Calculations on a cubic SrHg(100)/kesterite Cu2ZnSnS4(100) stack with r²SCAN+rVV10 (remark: this method failed a lab check: work of separation) yield a work of separation of 2.26 J/m².
With r²SCAN+rVV10, we obtain for an orthorhombic LaYO3(100)/PbFCl-type NdOCl(001) stack a work of separation of 0.376 J/m², a shortest distance across the interface of 2.95 Å and an interface dipole of 0.0338 eV.